First-principles data

formula; method; remark; result
self-diffusion in pure bulk molybdenum; RPBE; the same calculation in r2SCAN missed its lab check; activation enthalpy of diffusion, including any defect formation enthalpy 3.95 eV
intergranular diffusion of Au along the Σ9 (221)[1-10] symmetric tilt boundary in fcc Cu; GGA-PBEsol; "the same calculation in r2SCAN missed its lab check; may depend on the cell's width"; "activation enthalpy of diffusion in the [1-10] direction, including any defect formation enthalpy 1.02 eV; minimum activation energy over directions, referenced to bulk diffusion -0.91 eV; Qgb,min − Q_bulk + E_seg -1.13 eV"
Al self-diffusion along the Σ3 (112)[1-10] symmetric tilt grain boundary in fcc Al; GGA-PBEsol; the same calculation in r2SCAN missed its lab check; "activation enthalpy of diffusion in the [1-10] direction, including any defect formation enthalpy 0.93 eV; activation enthalpy of diffusion in the [11-1] direction, including any defect formation enthalpy 1.08 eV; minimum activation energy over directions, referenced to bulk diffusion -0.46 eV"